[HSE06 hybrid DFT] orthorhombic TiCo2NiSi2 [Pmn21, #31] (remark: doubtful: it includes the strain energy of another functional's geometry): formation energy per atom = -0.4 eV/atom